Simulation summary

At the r²SCAN level, the (101̄1) rhombohedral Ca₂Rh₃Sb surface (space group R3̄m) shows a work function Φ of 2.64 eV.
According to r²SCAN, MnAl4C2 (space group C2/m) has a volume per atom of 14.1 Å³/atom.